β-Si3N4(0001) with 6.0 OH and 6.0 NH per nm², carrying the product of O-H* + Ru(tmm)(CO)3 → O-Ru(CO)3(tmm·H)*, reaction Ru(CO)3(tmm·H)* + H2 → Ru(CO)2(tmm·H)(H2)* + CO, 1.50 nm² cell
functional: r2SCAN+rVV10
remark: not checked against measurements; a lower path may exist; the ligand could probably leave far faster unaided; the slab has a lower form
activation barrier (from the adsorbed state): 1.19 eV
transition-state energy (relative to the separated reactants): 1.11 eV

amorphous SiO₂ with 4.1 OH per 100 Å² of surface, reaction PH2(tBu) → C4H10P* + H* (by P-H scission, with the H going to the surface's O, opening one of the surface's Si-O bonds; PH2(tBu) = (tert-butyl)phosphine), lateral cell area: 1.45 nm²
functional: r2SCAN+rVV10
remark: this method missed its lab check on barriers; a lower path may exist; one patch of a glass that a learned potential made; the slab has a lower form
activation barrier (from the adsorbed state): 2.49 eV
transition-state energy (relative to the separated reactants): 1.64 eV

amorphous Al2O3 with 7.2 OH per nm², reaction C2H2N3* + H* → triazole at a full inhibitor layer of 1,2,4-triazole (bound by triazole + OH* → C2H2N3* + H2O; 2.7 per nm²), 1.11 nm² cell
functional: optB88-vdW//r2SCAN+rVV10
remark: r2SCAN+rVV10 missed its lab check on layers' densities and losses; one patch of a glass that a learned potential made; the slab has a lower form
activation barrier: 2.25 eV
reaction energy (to the adsorbed products): 0.99 eV
reaction energy (to the separated products): 2.78 eV
desorption energy of the gaseous product: 1.79 eV

Si(100)-(2×1):H with one H per dimer atom, reaction B2H6 → B2H5* + H* (opening one of the surface's Si-Si bonds), lateral cell area: 1.18 nm²
functional: ωB97M-V//r2SCAN+rVV10
remark: r2SCAN+rVV10 missed its lab check on barriers; a lower path may exist
activation barrier (from the adsorbed state): 3.41 eV
transition-state energy (relative to the separated reactants): 3.15 eV

amorphous HfO₂ with 6.7 OH per 100 Å² of surface, reaction O-H* + HfCp(OMe)3 → O-Hf(OMe)3* + CpH (HfCp(OMe)3 = (cyclopentadienyl)trimethoxohafnium), lateral cell area: 1.19 nm²
functional: HSE06-D3(BJ)//r2SCAN+rVV10
remark: r2SCAN+rVV10 missed its lab check on barriers; one patch of a glass that a learned potential made
activation barrier (from the adsorbed state): 1.18 eV
transition-state energy (relative to the separated reactants): -1.60 eV

BPSG (Si₂₈B₆P₄O₇₅ model, Si:B:P = 14:3:2), reaction Si-O + H2O → Si-OH + H-O of one molecule with one Si-O bond, for the bond with the lowest-lying transition state identified
functional: r2SCAN+rVV10
remark: barely checked against measurements; the glass is a bond-switching model; probably about 0.2 eV too low, to judge by coupled cluster on molecules; the molecule may have easier ways to react
activation barrier (from the molecule's lowest state beside the bond): 1.30 eV

otherwise H-saturated Ge(110), reaction Si3H8(g) → SiH(SiH3)2* + H* (dissociative adsorption) at two bonded surface atoms (bare Ge and bare Ge), 1.36 nm² slab cell
functional: RPBE//r2SCAN+rVV10
remark: r2SCAN+rVV10 missed its lab check on barriers
activation barrier (from the adsorbed state): 0.73 eV
transition-state energy (relative to the separated reactants): 1.04 eV
reverse barrier: 1.68 eV
overall barrier (largest rise from any state to a later one): 1.04 eV

bare Ru(0001) surface, reaction CoCp2 → C10H9Co* + H* (by C-H scission; CoCp2 = bis(cyclopentadienyl)cobalt), lateral cell area: 1.01 nm²
functional: RPBE//r2SCAN+rVV10
remark: r2SCAN+rVV10 missed its lab check on barriers
activation barrier (from the adsorbed state): 0.24 eV
transition-state energy (relative to the separated reactants): 0.27 eV

bare Cu(111) surface, reaction C6H6 → C6H5* + H* (by C-H scission), lateral cell area: 0.88 nm²
functional: RPBE//r2SCAN+rVV10
remark: r2SCAN+rVV10 missed its lab check on barriers
activation barrier (from the adsorbed state): 1.78 eV
transition-state energy (relative to the separated reactants): 2.37 eV

otherwise H-covered Si(001)-2×1, reaction SiH3Cl(g) → SiH2Cl* + H* (dissociative adsorption; SiH2Cl goes to the Ge atom and H to the Si atom) at the two atoms of one dimer (bare Si and bare Ge), 2.36 nm² cell
functional: RPBE//r2SCAN+rVV10
remark: r2SCAN+rVV10 missed its lab check on barriers
activation barrier (from the adsorbed state): 0.28 eV
transition-state energy (relative to the separated reactants): 0.29 eV
reverse barrier: 1.73 eV

clean amorphous InGaZnO₄ surface, reaction AlMe3 → AlMe2* + Me* (dissociative adsorption), periodic cell with a 1.16 nm² cross section
functional: r2SCAN+rVV10
remark: this method missed its lab check on barriers; no saddle was found; one patch of a glass that a learned potential made; the barrier from the intact adsorbed state is unknown
activation barrier (from the start of the path): 0.00 eV

bare GaAs(110) surface, reaction Be (adatom) + Ga (top layer) → Be (top layer) + Ga (adatom) (an adatom's exchange into the top layer), 1.35 nm² slab cell
functional: RPBE//r2SCAN+rVV10
remark: not checked against measurements
activation barrier: 0.20 eV
reverse barrier: 1.12 eV

hydroxylated w-ZnO(0001) with 5.6 bridging OH nm⁻², reaction MoO2Cl2 → MoO2Cl* + Cl*, lateral cell area: 1.08 nm²
functional: rev-vdW-DF2//r2SCAN+rVV10
remark: r2SCAN+rVV10 missed its lab check on barriers; a higher saddle may lie on the way; a lower path may exist; includes a rearrangement of the surface; other bonds change too; the polar slab has an unscreened field
activation barrier (from the adsorbed state): 0.21 eV

H-passivated Si(001)-(2×1) with one C atom immediately below the reaction site, reaction Si2H6(g) + H* → SiH3* + SiH4(g) (exchange with a surface group; the molecule's Si atom gives one of its own H atoms to the leaving group, and takes the surface's) at a surface Si atom, 2.36 nm² slab cell
functional: r2SCAN+rVV10
remark: not checked against measurements
activation barrier (from the adsorbed state): 1.94 eV
transition-state energy (relative to the separated reactants): 1.63 eV
reverse barrier (from the adsorbed products): 1.95 eV
overall barrier (largest rise from any state to a later one, desorption included): 1.94 eV

amorphous TiO2 with 4.1 OH per nm², reaction BuPO3H2 → O2P(OH)Bu* + H* (by O-H scission; BuPO3H2 = butylphosphonic acid), 1.46 nm² cell
functional: optB88-vdW//r2SCAN+rVV10
remark: r2SCAN+rVV10 missed its lab check on barriers; one patch of a glass that a learned potential made
activation barrier (from the adsorbed state): 0.37 eV
transition-state energy (relative to the separated reactants): -1.86 eV

bare TiN(100), reaction SiMe(NMe2)3 → C7H20N3Si* + H* (by C-H scission, with the H going to the surface's N; SiMe(NMe2)3 = tris(dimethylamino)(methyl)silane), 1.16 nm² cell
functional: rev-vdW-DF2//r2SCAN+rVV10
remark: r2SCAN+rVV10 missed its lab check on barriers
activation barrier (from the adsorbed state): 1.07 eV
transition-state energy (relative to the separated reactants): 0.07 eV